First-principles data

With PBEsol, we obtain for Al solute atom in the Σ7 (321)/[1̄11] symmetric tilt GB in face-centred cubic Cu (0.96 nm² per solute atom) (remark: the same calculation in r2SCAN missed its lab check) an impurity segregation energy from substitutional solution in bulk copper, energetically most favourable site (negative if bound) of -0.18 eV.